First-principles data

r²SCAN+rVV10 run on Si(100)-(2×1), with one H on each dimer atom, reaction SiH3(NSi2H6) → SiH3* + NSi2H6* (opening one of the surface's Si-Si bonds), 1.18 nm² cell finished: Si-Si separation at the saddle point (bond formed in the reaction) = 2.70 Å, dTS(N–Si) of the bond formed in the reaction = 1.88 Å, Si–N separation at the saddle point for the bond that breaks = 1.91 Å, transition-state distance of the cleaved Si-Si bond = 3.48 Å, minimum possible magnitude of the transition state's imaginary frequency = 152 cm⁻¹